Simulation summary

Calculations on InSb (space group P-6m2) with DFT-PBE yield a density of states within about 0.2 eV of the Fermi level of 0.506 states/eV per atom.

Calculations on InGaPSb (space group R3m) (-0.8% uniaxial strain along [0001]) with PBE+D3(BJ) yield a density of states within about 0.2 eV of the Fermi level of 0.149 states/eV per atom, an energy relative to the unstrained cell of 0.418 meV/atom and a uniaxial stress, positive in tension of -0.693 GPa.

Calculations on TiWGe (space group P-62m) (+0.5% biaxial strain in the (11-20) plane) with optB88-vdW yield a density of states within about 0.2 eV of the Fermi level of 0.883 states/eV per atom.

With DFT-r2SCAN, we obtain for ZrWC2 (space group Pmm2) (-1% uniaxial strain along [001]) a density of states within about 0.2 eV of the Fermi level of 0.686 states/eV per atom, a mean Fermi velocity of 3.095 10⁵ m/s, an energy relative to the unstrained cell of 1.492 meV/atom and a uniaxial stress, positive in tension of -4.071 GPa.

Calculations on Fe2CoPt (space group Immm) with DFT-PBE yield a density of states within about 0.2 eV of the Fermi level of 0.955 states/eV per atom, a mean Fermi velocity of 2.867 10⁵ m/s, a spin polarisation near the Fermi level of -69.96 % and a largest spin moment on one atom of 2.813 μB.

With DFT (LDA), we obtain for hexagonal ReB2 (at 2 GPa) a density of states within about 0.2 eV of the Fermi level of 0.208 states/eV per atom.

With PW91, we obtain for La2TiScO6 (space group P4/mmm) a density of states within about 0.2 eV of the Fermi level of 0.439 states/eV per atom.

Calculations on CuSnO2 (space group P4mm) with LDA+SOC yield a density of states within about 0.2 eV of the Fermi level of 0.443 states/eV per atom and a mean Fermi velocity of 3.311 10⁵ m/s.

Calculations on Li2InSb (space group P4/mmm) (+2.4% biaxial strain in the (001) plane, other dimensions held) with DFT-PBEsol (remark: doubtful) yield a density of states within about 0.2 eV of the Fermi level of 0.304 states/eV per atom and a mean Fermi velocity of 9.524 10⁵ m/s.

Calculations on Cd2AsI (space group P-6m2) (at 0.5 GPa) with DFT (LDA) yield a density of states within about 0.2 eV of the Fermi level of 0.252 states/eV per atom and a mean Fermi velocity of 4.971 10⁵ m/s.

With DFT-PBEsol, we obtain for YNi2Si2 (space group I4/mmm) (+0.8% uniaxial strain along [100]) a density of states within about 0.2 eV of the Fermi level of 0.603 states/eV per atom, an energy relative to the unstrained cell of 0.506 meV/atom and a uniaxial stress, positive in tension of 1.619 GPa.

With DFT-PBEsol, we obtain for Cu2PbSiO6 (space group R3) a density of states within about 0.2 eV of the Fermi level of 0.509 states/eV per atom, a spin polarisation near the Fermi level of -97.13 % and a largest spin moment on one atom of 0.631 μB.

With BLYP, we obtain for η-Fe2C (+3% biaxial strain in the (100) plane, other dimensions held) a density of states within about 0.2 eV of the Fermi level of 0.848 states/eV per atom, a spin polarisation near the Fermi level of -55.77 % and a largest spin moment on one atom of 1.699 μB.

Calculations on LaRhGe3 (space group I4mm) (on the lattice of LaRhSi3) with DFT-PBEsol yield a density of states within about 0.2 eV of the Fermi level of 0.312 states/eV per atom.

Calculations on Hf2S (space group P63/mmc) (+1% biaxial strain in the (11-20) plane) with WC yield a density of states within about 0.2 eV of the Fermi level of 0.473 states/eV per atom.

Calculations on L10 PtPd (space group P4/mmm) (-1.5% biaxial strain in the (001) plane, other dimensions held) with DFT-PBEsol yield a density of states within about 0.2 eV of the Fermi level of 1.751 states/eV per atom, an energy relative to the unstrained cell of 12.11 meV/atom and a mean in-plane stress, positive in tension of -8.718 GPa.

With rSCAN, we obtain for YSc (space group P-6m2) (-0.75% uniaxial strain along [0001]) a density of states within about 0.2 eV of the Fermi level of 1.753 states/eV per atom and a mean Fermi velocity of 2.797 10⁵ m/s.

With DFT-PBE, we obtain for CaCdZn (space group Ima2) a density of states within about 0.2 eV of the Fermi level of 0.573 states/eV per atom.

With BLYP, we obtain for Cu6SnSb (space group Pmm2) (remark: doubtful: it relaxed to a cell whose proportions differ from the given one's by over 8%) a density of states within about 0.2 eV of the Fermi level of 0.289 states/eV per atom.

With DFT (LDA), we obtain for NiPt2 (space group Fm-3m) a density of states within about 0.2 eV of the Fermi level of 1.632 states/eV per atom, a mean Fermi velocity of 2.197 10⁵ m/s, a spin polarisation near the Fermi level of -15.98 % and a largest spin moment on one atom of 0.670 μB.

Calculations on Ta2Nb2C2TeS (space group Pmm2) (+3% uniaxial strain along [010]) with DFT-PBE yield a density of states within about 0.2 eV of the Fermi level of 0.284 states/eV per atom, an energy relative to the unstrained cell of 10.62 meV/atom and a uniaxial stress, positive in tension of 8.000 GPa.

Calculations on ordered Ba0.5Sr0.5RuO3 (space group Imm2) (+1.6% biaxial strain in the (001) plane) with DFT-PBE yield a density of states within about 0.2 eV of the Fermi level of 0.386 states/eV per atom, a spin polarisation near the Fermi level of -44.59 %, a largest spin moment on one atom of 1.339 μB, an energy relative to the unstrained cell of 5.136 meV/atom and a mean in-plane stress, positive in tension of 4.152 GPa.

Calculations on C16 Zr2Rh (-2.25% biaxial strain in the (001) plane) with DFT-r2SCAN yield a density of states within about 0.2 eV of the Fermi level of 1.130 states/eV per atom, an energy relative to the unstrained cell of 15.48 meV/atom and a mean in-plane stress, positive in tension of -5.845 GPa.

Calculations on C15 ZrV2 (+1.2% biaxial strain in the (001) plane) with DFT (LDA) yield a density of states within about 0.2 eV of the Fermi level of 1.723 states/eV per atom, an energy relative to the unstrained cell of 1.771 meV/atom and a mean in-plane stress, positive in tension of 1.437 GPa.